anatase TiO2, (001) film at +3% biaxial strain, space group P41212, the ideal anatase cell's axes a ≤ b, single domain at 0 K and fixed strain by DFT-PBEsol (remark: the same calculation in r2SCAN+rVV10 missed its lab check) -> through-thickness large-signal dielectric constant κ for a ±1 MV/cm field swing 48.7, out-of-plane induced polarization at 1 MV/cm 4.23 μC/cm², ESD (1 MV/cm, field normal to film) 2.07 J/cm³
rutile-structured TiO$_2$ with Ti-site co-substitution of 2 Sc and 1 Mo per 8-f.u. supercell, most stable arrangement identified, unstressed, Imm2 (No. 44), ideal rutile frame with a ≤ b, mechanically clamped monodomain at 0 K by DFT-PBEsol (remark: the same calculation in r2SCAN+rVV10 missed its lab check; the cell is polar, so this may be a frozen ferroelectric's response; undoped rutile TiO2 comes out much too soft) -> secant permittivity along b between ±1 MV/cm 60.4, b-axis induced polarization at E = 1 MV/cm (stiffer bias polarity) 5.23 μC/cm², energy-storage density W at E = 1 MV/cm (E ∥ b, stiffer polarity) 2.54 J/cm³, change in polarization on applying 1 MV/cm along the softer of the ±b directions 5.29 μC/cm², energy storage density at 1 MV/cm along b, in the softer direction 2.58 J/cm³
RP-phase Sr$_3$Ti$_2$O$_7$, single-domain (001) film, 0% epitaxial strain, I4/mmm phase, parent Ruddlesden-Popper axes a ≤ b, T = 0 K, fixed strain by r2SCAN+rVV10 with PBEsol's Born charges and ε∞ (remark: this method missed its lab check) -> through-thickness large-signal dielectric constant κ for a ±1 MV/cm field swing 27.9, out-of-plane induced polarization at 1 MV/cm 2.38 μC/cm², ESD (1 MV/cm, field normal to film) 1.20 J/cm³
rutile TiO2, (110) film strained 25% of the way to the lattice of WO2, space group Imma, the ideal rutile cell's axes a ≤ b, single domain at 0 K and fixed strain by r2SCAN+rVV10 with PBEsol's Born charges and ε∞ (remark: this method missed its lab check; undoped rutile TiO2 comes out much too soft) -> through-thickness large-signal dielectric constant κ for a ±1 MV/cm field swing 125, out-of-plane induced polarization at 1 MV/cm 10.99 μC/cm², ESD (1 MV/cm, field normal to film) 5.20 J/cm³
perovskite polymorph of SrTiO$_3$, film with -1% equibiaxial strain in the (001) plane, I4cm symmetry, axes a$_{pc}$ ≤ b$_{pc}$, monodomain, cell fully clamped, 0 K by DFT-PBEsol (remark: the same calculation in r2SCAN+rVV10 missed its lab check; functionals disagree on how polar it is; seems to include a switch that may be irreversible; the cell is polar, so this may be a frozen ferroelectric's response; omits the quantum motion that keeps real SrTiO3 non-polar) -> through-thickness large-signal dielectric constant κ for a ±1 MV/cm field swing 281, out-of-plane polarization change ΔP$_⊥$ under a field of 1 MV/cm applied in the stiffer sense 6.39 μC/cm², volumetric energy storage density (ESD) at 1 MV/cm across the film thickness in the stiffer bias polarity 2.89 J/cm³
periodic (100) heterostructure of rutile-structured TiO$_2$ and GeO$_2$, 5 cation layers alternating with 1, unstressed P2/m phase, parent rutile axes, single-domain state at 0 K, strain held fixed by DFT-PBEsol (remark: the same calculation in r2SCAN+rVV10 missed its lab check; undoped rutile TiO2 comes out much too soft) -> k value normal to the layers between fields of ±1 MV/cm 77.8, field-induced out-of-plane polarization at 1 MV/cm 6.80 μC/cm², capacitive energy density with an electric field of 1 MV/cm across the layers 3.38 J/cm³
TiO$_2$ in the rutile structure with Be on 1 of the Ti sites and 1 O site left vacant in 12 formula units, lowest-energy arrangement identified, unstressed, P1, a ≤ b in the ideal rutile setting, single-domain constant-strain response at 0 K by r2SCAN+rVV10 with PBEsol's Born charges and ε∞ (remark: this method missed its lab check; the cell is polar, so this may be a frozen ferroelectric's response; undoped rutile TiO2 comes out much too soft) -> relative permittivity ε$_r$ in the c direction from the D–E chord between ±1 MV/cm 150, induced dipole moment per unit volume at 1 MV/cm along +c or −c, whichever is dielectrically stiffer 12.69 μC/cm², capacitive energy density on charging to 1 MV/cm along +c or −c, whichever is dielectrically stiffer 5.54 J/cm³, dielectric polarization induced by a c-axis bias of 1 MV/cm of the softer polarity 13.73 μC/cm², electrostatic energy density stored under a field of 1 MV/cm applied in the softer sense of the c axis 6.13 J/cm³
perovskite polymorph of CaHfO$_3$, equilibrium Pnma lattice, pseudocubic a, b, c from shortest to longest, single domain under constant strain at 0 K by DFT-PBEsol (remark: not checked against measurements) -> a-axis relative permittivity between −1 and +1 MV/cm 40.8, induced polarization along the a axis at E = 1 MV/cm 3.52 μC/cm², stored energy density ∫E dP from 0 to 1 MV/cm along a 1.76 J/cm³